Computed values

Within HSE06 hybrid DFT, MgHg2MnTe4 (P-4m2) is found to have an average volume per atom of 34.2 Å³/atom.
Y_i^0 in YPd2Si (#194) (32-atom cell) was studied in r2SCAN meta-GGA, where its largest atomic shift in the host crystal equals 0.777 Å.
Within rVV10, a 2D sheet of W3S4Te2 (#8) (2 layers) (remark: doubtful) is found to have an EA of 3.33 eV.
Li8Pb3(110) surface (#12) (4.0 Å film) was studied in SevenNet-0 (machine-learned potential), where its surface formation energy equals 0.51 J/m^2.
Within r2SCAN meta-GGA, ordered Co2HfSi0.5Ge1.5 (#38) is found to have an average volume per atom of 13.9 Å³/atom.
Ga_Al (site 2 of 4) in In2Al4As5Sb (#156) (1 in 16) was studied in r2SCAN meta-GGA, where its calculated maximum gap around the Fermi energy equals 0.740 eV and its calculated E_gap (HOMO-LUMO) equals 0.740 eV.
Within r2SCAN+rVV10, WCo4Al (P-3m1) is found to have a D(E) averaged from about 0.4 eV below to about 0.4 eV above EF of 0.937 states/eV per atom, a spin polarization ratio near the Fermi energy of -40.31 % and a max. atomic spin moment ms of 1.841 μ_B.
Zr_Hf (14-fold site) in Hf3Ru4Al (#166) (1 in 12) was studied in r2SCAN meta-GGA, where its substitution energy equals 0.24 eV.